Calculated properties

We ran RPBE on rescaled r2SCAN geometries on the bound N–vacancy pair, with the vacancy on the Ni site, in cubic trinickel silicide (Pm-3m, cubic) (remark: not checked against measurements) and found that its base-10 logarithm of the number of vacancies per host atom needed to bind half of the nitrogen atoms at 100 °C is -12.1, its base-10 logarithm of the number of vacancies per host atom needed to bind half of the nitrogen atoms at 400 °C is -7.2 and its base-10 logarithm of the number of vacancies per host atom needed to bind half of the nitrogen atoms at 800 °C is -4.9.